Computed values

GeSi13C2 in Cm, Ga substituting for Si (site 1 of 10), 1 in 26 by r²SCAN+SOC -> density of states within about 0.4 eV of the Fermi level 0.121 states/eV per atom
Pd₃Ag₂S in P4₁32 by DFT (r2SCAN) -> density of states within about 0.4 eV of the Fermi level 0.325 states/eV per atom
Hf₂TiN in Immm by DFT (r2SCAN) -> density of states within about 0.4 eV of the Fermi level 0.559 states/eV per atom
ruthenium dinitride in Pnnm, F substituting for N, site fraction 1/16 by DFT (PBEsol) -> density of states within about 0.4 eV of the Fermi level 0.393 states/eV per atom